Simulation summary

O$_2$Ti (space group I4/m, no. 87) by DFT-PBEsol => density 3.89 g/cm³, energy above competing phases 47 meV/atom; vs expt.: O2Ti (α): density = 4.14 g/cm³
C$_5$Hf$_3$Ta$_2$ (space group Immm, no. 71) by DFT-r2SCAN => density 13.41 g/cm³, energy above competing phases 11 meV/atom, cohesive energy 8.26 eV/atom, states at Fermi level 0.23 per eV per atom